crystal	symmetry	theory	result
Ta3GaN	Cmcm	r2SCAN meta-GGA	size of the N NMR quadrupolar coupling CQ 1.01 MHz; highest N NQR frequency 0.956 MHz
SrMgZnF6	P-31c	r2SCAN meta-GGA	size of the Mg NMR quadrupolar coupling CQ 1.02 MHz; highest Mg NQR frequency 0.305 MHz; EFG tensor eigenvalue Vzz for Zn 1.03 ×10²¹ V/m²; electric field gradient asymmetry η at the zinc nucleus 0.00; size of the Zn NMR quadrupolar coupling CQ 3.04 MHz; highest Zn NQR frequency 0.912 MHz
MgZrPd2Bi2	I-42d	r2SCAN meta-GGA	size of the Bi NMR quadrupolar coupling CQ 189 MHz; highest Bi NQR frequency 30.2 MHz
EuMgPb	Pnma	r2SCAN meta-GGA	size of the Mg NMR quadrupolar coupling CQ 2.57 MHz; highest Mg NQR frequency 0.759 MHz; EFG tensor eigenvalue Vzz for Pb 20.9 ×10²¹ V/m²; electric field gradient asymmetry η at the lead nucleus 0.34
HfNb(PO4)3	R3c	r2SCAN meta-GGA	size of the Nb NMR quadrupolar coupling CQ 3.58 MHz; highest Nb NQR frequency 0.596 MHz; EFG tensor eigenvalue Vzz for P -2.22 ×10²¹ V/m²; electric field gradient asymmetry η at the phosphorus nucleus 0.43
Rb2TaOCl5	I4mm	r2SCAN+rVV10	size of the Ta NMR quadrupolar coupling CQ 2705 MHz; highest Ta NQR frequency 580 MHz; EFG tensor eigenvalue Vzz for O -6.09 ×10²¹ V/m²; electric field gradient asymmetry η at the oxygen nucleus 0.00; size of the O NMR quadrupolar coupling CQ 3.77 MHz; highest O NQR frequency 1.13 MHz
RbEuZrF7	Cmcm	r2SCAN meta-GGA	size of the Eu NMR quadrupolar coupling CQ 236 MHz; highest Eu NQR frequency 64.8 MHz; EFG tensor eigenvalue Vzz for Zr -2.38 ×10²¹ V/m²; electric field gradient asymmetry η at the zirconium nucleus 0.11; size of the Zr NMR quadrupolar coupling CQ 10.1 MHz; highest Zr NQR frequency 3.03 MHz
LaMg2	P6/mmm	r2SCAN meta-GGA	size of the Mg NMR quadrupolar coupling CQ 3.51 MHz; highest Mg NQR frequency 1.05 MHz
CaNi2Rh3	P6/mmm	r2SCAN meta-GGA	size of the Ni NMR quadrupolar coupling CQ 5.11 MHz; highest Ni NQR frequency 2.55 MHz; EFG tensor eigenvalue Vzz for Rh 3.03 ×10²¹ V/m²; electric field gradient asymmetry η at the rhodium nucleus 0.44
Na2Sb(SO4)F3	Cmce	r2SCAN meta-GGA	size of the S NMR quadrupolar coupling CQ 1.82 MHz; highest S NQR frequency 1.01 MHz
Ca2Cu2Al3	C2/m	r2SCAN meta-GGA	size of the Cu NMR quadrupolar coupling CQ 8.12 MHz; highest Cu NQR frequency 4.40 MHz
PdZnIn	I4/mmm	r2SCAN meta-GGA	size of the Zn NMR quadrupolar coupling CQ 2.29 MHz; highest Zn NQR frequency 0.686 MHz; EFG tensor eigenvalue Vzz for In -7.64 ×10²¹ V/m²; electric field gradient asymmetry η at the indium nucleus 0.00; size of the In NMR quadrupolar coupling CQ 143 MHz; highest In NQR frequency 23.8 MHz
CaRu2GaC	Cmcm	r2SCAN meta-GGA	size of the Ru NMR quadrupolar coupling CQ 47.0 MHz; highest Ru NQR frequency 13.3 MHz; EFG tensor eigenvalue Vzz for Ga 6.70 ×10²¹ V/m²; electric field gradient asymmetry η at the gallium nucleus 0.12; size of the Ga NMR quadrupolar coupling CQ 27.7 MHz; highest Ga NQR frequency 13.9 MHz
AlAsTe	P2_13	r2SCAN meta-GGA	size of the As NMR quadrupolar coupling CQ 217 MHz; highest As NQR frequency 109 MHz; EFG tensor eigenvalue Vzz for Te 43.1 ×10²¹ V/m²; electric field gradient asymmetry η at the tellurium nucleus 0.00
Mg5Zn4Al4	I4/m	r2SCAN meta-GGA	size of the Al NMR quadrupolar coupling CQ 3.10 MHz; highest Al NQR frequency 0.912 MHz
NbBS	P-3m1	r2SCAN+rVV10	size of the B NMR quadrupolar coupling CQ 0.256 MHz; highest B NQR frequency 0.128 MHz; EFG tensor eigenvalue Vzz for S -3.86 ×10²¹ V/m²; electric field gradient asymmetry η at the sulfur nucleus 0.00; size of the S NMR quadrupolar coupling CQ 6.48 MHz; highest S NQR frequency 3.24 MHz
Sr2PdPt3Sb4	P-4m2	r2SCAN meta-GGA	size of the Pd NMR quadrupolar coupling CQ 2.32 MHz; highest Pd NQR frequency 0.697 MHz
Ba2OS	R-3m	r2SCAN+rVV10	size of the O NMR quadrupolar coupling CQ 0.046 MHz; highest O NQR frequency 0.014 MHz; EFG tensor eigenvalue Vzz for S 1.05 ×10²¹ V/m²; electric field gradient asymmetry η at the sulfur nucleus 0.00; size of the S NMR quadrupolar coupling CQ 1.76 MHz; highest S NQR frequency 0.880 MHz
NaSr3UO6	R-3c	r2SCAN+U	size of the Sr NMR quadrupolar coupling CQ 26.0 MHz; highest Sr NQR frequency 4.02 MHz; EFG tensor eigenvalue Vzz for O -1.42 ×10²¹ V/m²; electric field gradient asymmetry η at the oxygen nucleus 0.41; size of the O NMR quadrupolar coupling CQ 0.880 MHz; highest O NQR frequency 0.256 MHz
Cr2TiS4	C2/m	r2SCAN meta-GGA	size of the Ti NMR quadrupolar coupling CQ 16.1 MHz; highest Ti NQR frequency 3.24 MHz
CaPdZn2Si	Imm2	r2SCAN meta-GGA	size of the Pd NMR quadrupolar coupling CQ 29.8 MHz; highest Pd NQR frequency 8.08 MHz; EFG tensor eigenvalue Vzz for Si 1.62 ×10²¹ V/m²; electric field gradient asymmetry η at the silicon nucleus 0.33
CsAcMnTe3	P2_1/m	r2SCAN+rVV10	size of the Mn NMR quadrupolar coupling CQ 17.8 MHz; highest Mn NQR frequency 5.17 MHz; EFG tensor eigenvalue Vzz for Ac 10.3 ×10²¹ V/m²; electric field gradient asymmetry η at the actinium nucleus 0.00
La2YScO	P4/mmm	r2SCAN+rVV10	size of the O NMR quadrupolar coupling CQ 1.41 MHz; highest O NQR frequency 0.424 MHz
Zr2Ga	I4/mcm	r2SCAN meta-GGA	size of the Ga NMR quadrupolar coupling CQ 30.9 MHz; highest Ga NQR frequency 15.5 MHz